Simulation summary

r²SCAN gives the (010) In₃Ca₈ surface (space group P1̄, No. 2) (terminated by half a layer of Ca₂In, with Ca beneath) a tensile surface stress averaged over directions of 0.6 N/m.

r²SCAN with HSE06 band edges predicts that Zr on Ga's site in ZnInGaO4 (space group R3m) (in the growth that favours it most) (remark: further charges may be stable) has a formation energy with Fermi level at valence band top (charge +1) of -1.84 eV and a formation energy with Fermi level at valence band top (charge 0) of 1.14 eV.

r²SCAN predicts that the (110) surface plane of calcium titanate (CaTiO₃) (space group Cmcm, No. 63) (terminated by 2 O, with O beneath, from the bulk band edges) has an electron affinity of 4.02 eV.

r²SCAN+rVV10 with HSE06 band edges gives a missing Zn atom (VZn) in SnZnBaS₄ (space group Fdd2, No. 43) (site 16b, x/a = 0.07, y/b = 0.13, z/c = 0.21) (remark: further charges may be stable) a transition level above valence band (+2/0) of 0.84 eV, a transition level below conduction band (+2/0) of 2.57 eV, a transition level above valence band (-1/-2) of 1.66 eV and a transition level below conduction band (-1/-2) of 1.75 eV.

r²SCAN predicts that the (121) surface of orthorhombic-I ZrO2 (space group Pbca) (ending in O over 4 O, from the bulk band edges) has an ionization potential of 7.39 eV.

r²SCAN gives the (011) surface plane of parakeldyshite (ZrNa₂Si₂O₇) (space group P1̄, No. 2) (Na-terminated, with O beneath) an outer atoms move out from slab middle (Na) of -0.11 Å.

r²SCAN+rVV10 with HSE06 band edges predicts that a Br interstitial (Brᵢ) in ThBaBr₆ (space group Pmma, No. 51) has a transition level above valence band (+1/0) of 1.35 eV, a transition level below conduction band (+1/0) of 2.65 eV, a transition level above valence band (0/-1) of 1.36 eV and a transition level below conduction band (0/-1) of 2.63 eV.

r²SCAN predicts that Al on Si's site next to a vacancy of N in Si2N2O (space group Cmc21) (remark: Al_Si–v_N can rearrange into a lower defect; v_N can rearrange into a lower defect) has a binding energy (positive if they attract) (Al_Si(-1) + v_N(+1) → Al_Si–v_N(0)) of 1.65 eV and a binding energy (positive if they attract) (Al_Si(-1) + v_N(-1) → Al_Si–v_N(-2)) of -0.62 eV.

HSE gives the (010) surface plane of scandium(III) selenide (Sc₂Se₃) (space group Fddd, No. 70) (Sc₂Se₃-terminated, with Sc₂Se₃ beneath, from the bulk band edges) an ionization potential of 5.71 eV.

HSE predicts that the (001) Zr₈Y₂O₁₉ surface (space group P4̄m2, No. 115) (O-terminated, with Zr, O, O and Zr beneath, from the bulk band edges) has an ionization potential of 8.37 eV.

HSE gives F on S's site in AgIn2AsS2 (space group I-4m2) a transition level above valence band (+1/0) of 0.80 eV and a transition level below conduction band (+1/0) of 0.00 eV.

r²SCAN with HSE06 band edges gives K substituting for Ba (KBa) in Sr₃BaO₄ (space group Cmmm, No. 65) (remark: further charges may be stable) a zero phonon line (electron capture at charge 0) of 3.52 eV, a relaxation energy (electron capture at charge 0) of 0.81 eV, a mean phonon energy (electron capture at charge 0) of 36 meV, a lower bound on the Huang Rhys factor (electron capture at charge 0) of 22.8, a classical barrier to nonradiative capture (electron capture at charge 0) of 2.24 eV and an emission peak if radiative (electron capture at charge 0) of 2.70 eV.